At the rev-vdW-DF2 on r2SCAN+rVV10 geometries level, the reaction Si-C + NH3 → Si-NH2 + H-C of one molecule with one Si-C bond in hydrogenated amorphous SiCN with 39 atomic percent hydrogen (simulated as Si₃₆N₂₂C₂₈H₅₄) (attack at the Si of one SiN2C2 unit, 1.92 Å bond picked for low saddle-point energy, leaving C attached to 1 H and 3 Si at 93°, 102° and 146° to this bond) (remark: not checked against measurements; the glass is a bond-switching model) shows a relative energy ΔE of the reactant complex (free gas + empty glass = 0) of -0.45 eV.
According to r2SCAN on r2SCAN+rVV10 geometries, the reaction Si-CH3 + HCl → Si-Cl + CH4 of one molecule with one Si-CH3 bond in organosilicate glass (SiCOH) with two methyl groups to three Si (modelled as Si27C18O45H54) (at one 1.84 Å bond picked as typical, with the attacked Si bonded to 3 O and 1 C, and the leaving C to 3 H and 1 Si at angles of 107°, 112° and 113° to the bond) (remark: not checked against measurements; the glass is a bond-switching model) has a relative energy ΔE of the reactant complex (free gas + empty glass = 0) of 0.23 eV.